Sc<sub>3</sub>Ta<sub>2</sub>N<sub>4</sub> (P-3m1) / r²SCAN / net magnetization: 0.0 μ_B/atom
Sn<sub>2</sub>SeCl<sub>2</sub> (P-3m1) / r2SCAN+rVV10 / crystal density: 4.54 g cm⁻³ / energy above the convex hull of competing phases: 93 meV atom⁻¹ / atomisation energy per atom: 3.28 eV/atom